formula; system; theory; remark; result
a Ge dangling bond (backed by two Ge and one O) near the interface of GeO2 on Ge(001); 0.9 Å into the Ge from interface 1, total charge 0, reaction: Ge-H + H2O → Ge-OH + H2; HISS; "one path at one site in one model; an end point may not be fully relaxed; the path dips below its start; not checked against measurements"; energy of the initial state relative to the neutral passivated site alone and H2O in the gas 0.39 eV
silicon dangling bond with two Si neighbors and one O neighbor, near the interface of a HfO₂/SiO₂ bilayer on Si(001); 0.6 Å into the Si from interface 1, the upper (001) face of Si against SiO2, total charge 0, reaction: Si-F + H2O → Si-OH + HF; RPBE; "one path at one site in one model; not checked against measurements"; "energy of the initial state relative to the neutral passivated site alone and H2O in the gas 1.81 eV; energy of the transition state relative to the neutral passivated site alone and H2O in the gas 2.89 eV; energy of the final state relative to the neutral passivated site alone and H2O in the gas -0.01 eV"
SiO₂ layer on Si(001); Si dangling bond (backed by three Si, a model of the Pb1 centre) near the interface, 0.6 Å into the Si from interface 2, total charge 0, reaction: Si-H + H2O → Si-OH + H2; HISS; "one path at one site in one model; not checked against measurements"; "energy of the initial state relative to the neutral passivated site alone and H2O in the gas 0.12 eV; energy of the transition state relative to the neutral passivated site alone and H2O in the gas 1.76 eV"
Si dangling bond with two N and one O back bonds near the Si(001)/Si₄O₅N₂ interface; 4.1 Å into the amorphous Si4O5N2 from interface 1, total charge 0, reaction: Si-F + H2O → Si-OH + HF; r2SCAN; "one path at one site in one model; an end point may not be fully relaxed; not checked against measurements"; "energy of the initial state relative to the neutral passivated site alone and H2O in the gas -0.28 eV; energy of the transition state relative to the neutral passivated site alone and H2O in the gas 1.46 eV"
Si dangling bond back-bonded to three N atoms near the interface of Si₃N₄ on the polar faces of GaN; 1.0 Å into the amorphous Si3N4 from interface 2, the N face, (000-1), of GaN against Si3N4, total charge 0, reaction: Si-H + H2O → Si-OH + H2; HSE06; "one path at one site in one model; not checked against measurements"; "energy of the initial state relative to the neutral passivated site alone and H2O in the gas 0.05 eV; energy of the transition state relative to the neutral passivated site alone and H2O in the gas 1.93 eV; energy of the final state relative to the neutral passivated site alone and H2O in the gas 0.42 eV"
a Si dangling bond (backed by two N and one O) near the interface of Si2N2O on Si(001); 3.4 Å into the amorphous Si2N2O from interface 2, total charge 0, reaction: Si-H + H2O → Si-OH + H2; HSE06; "one path at one site in one model; not checked against measurements"; "energy of the initial state relative to the neutral passivated site alone and H2O in the gas 0.54 eV; energy of the transition state relative to the neutral passivated site alone and H2O in the gas 2.43 eV; energy of the final state relative to the neutral passivated site alone and H2O in the gas 0.10 eV"
Si dangling bond back-bonded to three C atoms near the interface of SiO₂ on the polar (0001) and (000-1) faces of 4H-SiC; 0.8 Å into the 4H-SiC from interface 1, the Si face, (0001), of 4H-SiC against SiO2, total charge 0, reaction: Si-H + H2O → Si-OH + H2; r²SCAN+rVV10; "one path at one site in one model; not checked against measurements"; "energy of the initial state relative to the neutral passivated site alone and H2O in the gas -0.64 eV; energy of the transition state relative to the neutral passivated site alone and H2O in the gas 1.26 eV; energy of the final state relative to the neutral passivated site alone and H2O in the gas -0.72 eV"
a Si dangling bond (backed by two Ge and one O) near the interface of HfO2/SiO2 on Si0.75Ge0.25(001) strained to Si; 0.4 Å into the Si0.75Ge0.25 from interface 4, the lower (001) face of Si0.75Ge0.25 against SiO2, total charge 0, reaction: Si-H + H2O → Si-OH + H2; r2SCAN; "one path at one site in one model; not checked against measurements"; "energy of the initial state relative to the neutral passivated site alone and H2O in the gas -1.36 eV; energy of the transition state relative to the neutral passivated site alone and H2O in the gas 1.06 eV"
threefold-coordinated Si atom bonded to two O and one Si near the interface of SiO₂ on Si₀.₇₅Ge₀.₂₅(110) strained to the in-plane lattice constant of Si; 1.4 Å into the amorphous SiO2 from interface 1, total charge 0, reaction: Si-H + H2O → Si-OH + H2; HSE06; "one path at one site in one model; not checked against measurements"; "energy of the initial state relative to the neutral passivated site alone and H2O in the gas -0.22 eV; energy of the transition state relative to the neutral passivated site alone and H2O in the gas 1.51 eV"
gallium dangling bond back-bonded to three nitrogen atoms near the interface of Al₂O₃ with the (0001) surface of Al₀.₂₅Ga₀.₇₅N; 0.9 Å into the Al0.25Ga0.75N from interface 1, the Ga face, (0001), of Al0.25Ga0.75N against Al2O3, total charge 0, reaction: Ga-H + H2O → Ga-OH + H2; r2SCAN; "one path at one site in one model; not checked against measurements"; "energy of the initial state relative to the neutral passivated site alone and H2O in the gas 0.43 eV; energy of the transition state relative to the neutral passivated site alone and H2O in the gas 1.20 eV"
Ga dangling bond (back-bonds to two As and one O) near Al₂O₃ on In₀.₅Ga₀.₅As(001) with a cation-terminated surface; 0.5 Å into the In0.5Ga0.5As from interface 2, the lower cation-terminated (001) face of In0.5Ga0.5As against Al2O3, total charge 0, reaction: Ga-H + H2O → Ga-OH + H2; r²SCAN+rVV10; "one path at one site in one model; an end point may not be fully relaxed; not checked against measurements"; energy of the initial state relative to the neutral passivated site alone and H2O in the gas -0.78 eV
near-interface Si dangling bond (back bonds: 2 Si, 1 O) in Al₂O₃ on Si(001); 0.6 Å into the Si from interface 1, the upper (001) face of Si against Al2O3, total charge 0, reaction: Si-H + H2O → Si-OH + H2; r2SCAN; "one path at one site in one model; not checked against measurements"; "energy of the initial state relative to the neutral passivated site alone and H2O in the gas -0.27 eV; energy of the transition state relative to the neutral passivated site alone and H2O in the gas 1.04 eV; energy of the final state relative to the neutral passivated site alone and H2O in the gas -0.26 eV"